amorphous SiO2 with 4.1 OH/nm², reaction [C4H7O2]* + HfCp(NMe2)3 → NMe2* + [C4H7O2]Hf(C5H5)(NMe2)2 (HfCp(NMe2)3 = (cyclopentadienyl)tris(dimethylamido)hafnium) at a full inhibitor layer of butanoic acid (bound by nPrCOOH + OH* → C4H7O2* + H2O; 3.4 per nm²), less one molecule per cell,, cell footprint 1.45 nm², gas pressure set to 10 Pa / transition-state theory on HSE06-D3(BJ)//r2SCAN+rVV10 (remark: not checked against measurements; a higher saddle may lie on the way; an unconfirmed saddle; one patch of a glass that a learned potential made; the slab has a lower form; with estimated vibrations) / log10 of the forward rate constant from the adsorbed state (s⁻¹) at 250 °C: -8.4